{"formula": "monoclinic Sc7AlN8", "sg": "P2/m, no. 10", "case": "oxygen-on-nitrogen substitution (site 3 of 4), substitution level 1/16", "xc": "MACE-MPA-0 (machine-learned potential)", "ΔE_sub [eV]": -3.38}
{"formula": "monoclinic Y3Cu4Zn2(010) slab", "sg": "C2/m, no. 12", "case": "8.5 Å thick", "xc": "r2SCAN+rVV10", "remark": "doubtful: it includes the strain energy of another functional's geometry", "surface energy γ [J/m^2]": 1.52}